Calculated properties

[r2SCAN meta-GGA] Mg2SiO4 in P-3m1, No. 164, +2.4% uniaxial strain along [1-100]: lattice parameter a = 6.032 angstrom, lattice parameter c = 4.765 angstrom, calculated density = 3.165 g/cm³, average distance from each atom to its closest neighbor = 1.768 angstrom, shortest O–X distance (X in the first shell) = 1.615 angstrom, longest O–neighbour distance in the first coordination sphere = 1.656 angstrom; vs experiment: unstrained Mg2SiO4 (olivine, Pnma): density = 3.22 g/cm³